Calculated properties

hybrid DFT (HSE06) gives a ruthenium-on-platinum substitution in Pt₂Al₃ in P3̄m1, No. 164 (1 in 18) a DOS within ~0.4 eV of E_F of 0.184 states/eV per atom.

DFT (r2SCAN) predicts that the (001) surface of ZnSiO3 in Pnma (9.6 Å film) has a computed direct gap E_g,dir of 3.447 eV.

HISS gives the (112̄0) facet of ordered Ba₀.₈Ca₀.₂Te in R3̄m, No. 166 (9.6 Å film) an electron affinity of 2.23 eV.

DFT-PBEsol gives the (101) surface of LaNi4Si2 in I4/mcm (5.1 Å film) a WF of 3.55 eV.

DFT-PBEsol predicts that Zr₄AsSe₅ in C2/m, No. 12 has a V/N of 22.8 Å³/atom.

DFT-PBEsol predicts that cubic caesium silver bismuth iodide has an E_form of -1.04 eV per atom.

SevenNet-l3i5 (machine-learned potential) predicts that BaI₄ in P1̄, No. 2 has a lowest ω_opt(Γ) (< 0 if imaginary) of 14.88 cm-1.

DFT-PBEsol gives ordered Sr₀.₇₅Ca₀.₂₅O in Pm3̄m, No. 221 a reciprocal of the direction-averaged inverse hole effective mass of 0.829 m_e, a polycrystalline shear modulus in the Voigt-Reuss-Hill approximation of 63.42 GPa, a Young's modulus E in the Hill approximation of 156.5 GPa, a single-crystal elastic constant C11 of 193.9 GPa, a single-crystal elastic constant C12 of 49.92 GPa and a single-crystal elastic constant C44 of 58.28 GPa.

DFT (r2SCAN) gives the (010) surface of CdAs2 in Pna21 (8.5 Å film) a surface energy per unit area of 0.71 J/m².

hybrid DFT (HSE06) gives ordered Al₂Te₁.₅S₁.₅ in Cm, No. 8 a computed energy band gap of 3.19 eV.

SG4 predicts that Sn substituting for Ge in BaInGa2Ge in C2 (1 in 5) has a DOS within ~0.4 eV of E_F of 0.381 states/eV per atom.

MS-B86bl predicts that a mercury-on-aluminum substitution (site 3 of 4) in Ga₄Al₄N₇As in Cm, No. 8 (25% Hg) (remark: doubtful: the k-mesh, or the interpolation on it, may be too coarse) has a DOS within ~0.4 eV of E_F of 0.142 states/eV per atom.

hybrid DFT (HSE06) gives the (010) facet of ScAgSnS₃ in Cmcm, No. 63 (6.8 Å film) an electron affinity of 3.24 eV.

DFT-PBEsol gives the (010) facet of Al₅P₂As₂Sb in Cm, No. 8 (4.0 Å film) a surface energy per unit area of 0.66 J/m².

DFT (r2SCAN) predicts that Ag₂Te₂S in P1̄, No. 2 has an a-axis lattice constant of 4.332 angstrom, a lattice parameter b of 7.246 angstrom and a cell length c of 8.975 angstrom.

r2SCAN+D3(BJ) predicts that a neutral sulfur-on-selenium antisite defect (site 1 of 4) in NbWS₂Se₂ in Cm, No. 8 (24-atom cell) has a mean radial displacement of the defect's first coordination shell (positive outward) of -0.036 angstrom and a max. displacement of host atoms of 0.041 angstrom.

hybrid DFT (HSE06) gives a neutral gold vacancy (site 2 of 5) in Mg₂Au₉ in P1̄, No. 2 (33-atom cell) a DOS within ~0.4 eV of E_F of 0.232 states/eV per atom.

DFT (r2SCAN) gives a neutral Si vacancy (site 1 of 2) in Ge7Si in Pm (32-atom cell, Si-rich) (remark: doubtful) a formation enthalpy of 2.47 eV.

r2SCAN+D3(BJ) predicts that a neutral Te vacancy (next to 4 Zn) in Cd4Zn4S5Te3 in P3m1 (48-atom cell) has a M_tot per cell of 0.000 Bohr magnetons and a largest on-site spin moment of 0.000 Bohr magnetons.

DFT-PBEsol gives the (001) surface of K2TlVSe4 in I-42m (15.3 Å film) an ionization potential (IP) of 5.41 eV.

rVV10 gives SnGeO3 in P21/c a computed energy band gap of 1.73 eV.

DFT-PBEsol predicts that the (110) facet of zircon-type EuCrO₄ (10.3 Å film) has a magnetization M of 1.17 μB per atom.

DFT (LDA) gives the (101) surface of NaAlH4 in I41/a (13.5 Å film) an ionization potential (IP) of 5.73 eV.

r2SCAN+D3(BJ)-ATM gives Zr substituting for Ba (6-fold site) in Ba3V2O8 in R-3m (16.7% Zr) (remark: doubtful: the cells may differ in a second way, such as a distortion that only some of them made, so their differences needn't come from the stated change) a largest on-site spin moment of 1.495 Bohr magnetons.